Compound & Case & Theory & Remark & Result \\
\hline
hydroxylated alpha-Al$_{2}$O$_{3}$ (0001) carrying 15.3 × 10¹⁴ bridging OH/cm² & band of the C-C stretch of CH2 bonded to two C (mixed with the bend of CH bonded to two C and Ru; one mode per cell) at the reacting site after the step Ru(chd)(CO)3 → Ru(chd)(CO)2* + CO (chd = 1,3-cyclohexadiene), 1.4 nm² cell & PBEsol & the product may have lower forms & mean internuclear distance r of the bonds taking part in the stretch 1.515 Å \\
AlN(0001), with OH on three in four of the top Al atoms and H2O on the rest & band of the Al-O stretch of OH bonded to Al (mixed with the bend of OH bonded to Al; motion of the slab's own bonds; the higher in wavenumber of 2 such; 2 modes per cell), 1.0 nm² cell & PBEsol & the slab has an unscreened polarization field & mean internuclear distance r of the bonds taking part in the stretch 1.773 Å \\
α-cristobalite SiO$_{2}$(101) with a single-silanol density of 4.9 nm⁻² & band of the Si-O stretch of O bonded to Hf and Si (one mode per cell) at the reacting site before the step O-Hf(C5H5)(OH)2* + H2O → O-Hf(OH)3* + CpH (earlier: HfCp(NMe2)3 binds at O-H and loses NMe2 as HNMe2, then H2O replaces the grafted group's NMe2 with OH, releasing HNMe2 (twice)), 1.6 nm² cell & r2SCAN+rVV10 & - & mean internuclear distance r of the bonds taking part in the stretch 1.599 Å; Cartesian harmonic force constant k coupling the two atoms along their bond 28.2 eV/Å²; contribution of the assigned motion to the band 56 % \\
clean β-Ga$_{2}$O$_{3}$(010) surface & band of the Hf-O stretch of O bonded to two Ga and Hf (mixed with the Ga-O stretch of O bonded to two Ga and Hf; skeletal bend at Ga bonded to five O; one mode per cell) at the reacting site after the step HfCl4 → HfCl3* + Cl*, 1.4 nm² cell & rev-vdW-DF2 & other bonds also changed, which the equation doesn't show; the product may have lower forms & mean internuclear distance r of the bonds taking part in the stretch 2.024 Å \\
amorphous InGaZnO$_{4}$ with a surface OH density of 6.9 nm⁻² & band of the W-O stretch of O bonded to Ga and W (mixed with the Ga-O stretch of O bonded to Ga and W; one mode per cell) at the reacting site before the step O-H* + O-WF5* → (O)2WF4* + HF (earlier: WF6 binds at O-H and loses F as HF), 1.2 nm² cell & r2SCAN+rVV10 & one small patch, and a learned potential made the glass & mean internuclear distance r of the bonds taking part in the stretch 1.797 Å; Cartesian harmonic force constant k coupling the two atoms along their bond 29.9 eV/Å²; contribution of the assigned motion to the band 69 % \\
otherwise H-covered Si0.5Ge0.5(001)-2×1 & band of the Si-Ge stretch of GeH3 bonded to Si (mixed with the motion of the slab's own bonds; 2 modes per cell) at the reacting site after the step Ge2H6(g) → GeH3* + GeH3* (at the two atoms of one dimer (bare Si and bare Si)), 2.5 nm² cell & PBEsol & the product may have lower forms & mean internuclear distance r of the bonds taking part in the stretch 2.374 Å \\
W(110) (clean) & band of the antisymmetric N-C stretch of CH3 bonded to N (mixed with the rock of CH3 bonded to N; the higher in wavenumber of 2 such; one mode per cell) at the reacting site after the step SiMe3(NMe2) → SiMe3* + NMe2*, 1.1 nm² cell & rev-vdW-DF2 & the product may have lower forms & mean internuclear distance r of the bonds taking part in the stretch 1.478 Å \\
silicon (001) (clean, 2x1 reconstruction) & band of the Ge-Si stretch of SiH3 bonded to Ge (one mode per cell) at the reacting site after the step SiH4(g) → SiH3* + H* (at neighbouring atoms of two dimers in one row (bare Ge and bare Ge)), 2.4 nm² cell & PBEsol & the product may have lower forms & mean internuclear distance r of the bonds taking part in the stretch 2.374 Å \\
hydroxylated m-HfO$_{2}$($\bar{1}$11) with 2.3 terminal and 2.3 bridging OH groups per nm² & band of the antisymmetric Mo-O stretch of O bonded to Hf and Mo (the higher in wavenumber of 2 such; 2 modes per cell) at the reacting site after the step O-H* + O-MoO2Cl* → (O)2MoO2* + HCl (earlier: MoO2Cl2 binds at O-H and loses Cl as HCl), 1.3 nm² cell & r2SCAN+rVV10 & other bonds also changed, which the equation doesn't show; the product may have lower forms & mean internuclear distance r of the bonds taking part in the stretch 1.828 Å; Cartesian harmonic force constant k coupling the two atoms along their bond 24.7 eV/Å²; contribution of the assigned motion to the band 61 % \\
Ru(0001), with a quarter layer of O in hcp hollows (2×2) & band of the antisymmetric Hf-N stretch of N bonded to two C and Hf (mixed with the skeletal bend at N bonded to two C and Hf; rock of CH3 bonded to N; one mode per cell) at the reacting site after the step Hf(NMe2)4 → Hf(NMe2)3* + NMe2*, 1.0 nm² cell & r2SCAN+rVV10 & the product may have lower forms & mean internuclear distance r of the bonds taking part in the stretch 2.063 Å; Cartesian harmonic force constant k coupling the two atoms along their bond 14.2 eV/Å²; contribution of the assigned motion to the band 30 % \\
bare m-ZrO$_{2}$($\bar{1}$11) & band of the symmetric N-C stretch of CH3 bonded to N (one mode per cell) at the reacting site after the step SiMe3(NMe2) → SiMe3* + NMe2*, 1.3 nm² cell & rev-vdW-DF2 & the product may have lower forms & mean internuclear distance r of the bonds taking part in the stretch 1.477 Å \\
Mo(110) (clean) & band of the symmetric C-H stretch of CH3 bonded to Si (one mode per cell) at the reacting site before the step Cl* + SiMe3* → SiMe3Cl (earlier: SiMe3Cl dissociates at its bond to Cl), 1.1 nm² cell & PBEsol & - & mean internuclear distance r of the bonds taking part in the stretch 1.105 Å \\
β-Si$_{3}$N$_{4}$(0001) with NH$_{2}$ and NH coverages of 6.0 and 6.0 nm⁻² & band of the Si-N stretch of NH2 bonded to Si (mixed with the motion of the slab's own bonds; the lower in wavenumber of 2 such; one mode per cell) at the reacting site after the step Ru(chd)(CO)3 → Ru(chd)(CO)2* + CO (chd = 1,3-cyclohexadiene), 1.5 nm² cell & PBEsol & the product may have lower forms & mean internuclear distance r of the bonds taking part in the stretch 1.759 Å \\
Rh(111) (clean) & band of the antisymmetric C-H stretch of CH3 bonded to two Rh (one mode per cell) at the reacting site after the step AlMe3 → AlMe2* + Me*, 1.0 nm² cell & r2SCAN+rVV10 & the product may have lower forms & mean internuclear distance r of the bonds taking part in the stretch 1.096 Å; Cartesian harmonic force constant k coupling the two atoms along their bond 29.5 eV/Å² \\
Ge(100)-(2×1), with one OH and one H on each dimer, and every OH on the same side of the row & band of the Hf-N stretch of N bonded to two C and Hf (mixed with the rock of CH3 bonded to N; symmetric N-C stretch of CH3 bonded to N; 2 modes per cell) at the reacting site after the step O-H* + Hf(NMe2)4 → O-Hf(NMe2)3* + HNMe2, 1.3 nm² cell & PBEsol & another conformer than in r2SCAN+rVV10; the product may have lower forms & mean internuclear distance r of the bonds taking part in the stretch 2.048 Å \\
Ir(111) + 1/4 ML O (fcc hollows, 2×2) & band of the C-C stretch of CH bonded to two C and Ru (mixed with the bend of CH bonded to two C and Ru; the higher in wavenumber of 2 such; 4 modes per cell) at the reacting site after the step RuCp2 → C10H9Ru* + H* (RuCp2 dissociates at a C-H bond of a ring), 1.0 nm² cell & rev-vdW-DF2 & the product may have lower forms & mean internuclear distance r of the bonds taking part in the stretch 1.432 Å \\